Simulation summary

Q: What does HSE06 give for a Ga_Al-Hf_Al pair in wurtzite AlN (charge 0, spin 1/2, about C1 symmetry, nucleus: N with 4 Al at 1.87 to 1.90 Å, 3.56 Å from the atom with the most spin)?
A: The isotropic ¹⁴N hyperfine coupling a is 25.6 MHz, the axial ¹⁴N hyperfine coupling b (A∥ = a + 2b) is 1.78 MHz, the net spin on the atom (in its Voronoi cell) is 0.050 electrons, the net s spin on the atom (in its PAW sphere) is 0.008 electrons and the net p spin on the atom (in its PAW sphere) is 0.022 electrons.

Q: What does r²SCAN on HSE06 geometries give for a N_B-V_B pair in h-BN (at the measured lattice, charge +1, spin 1, about C2v symmetry, nucleus: N with 3 B at 1.42 to 1.44 Å, 2.91 Å from the atom with the most spin, mean of 2 alike) (remark: in a test radical the isotropic part was over 25% off the all-electron value)?
A: The isotropic ¹⁴N hyperfine coupling a is 0.81 MHz and the axial ¹⁴N hyperfine coupling b (A∥ = a + 2b) is 0.71 MHz.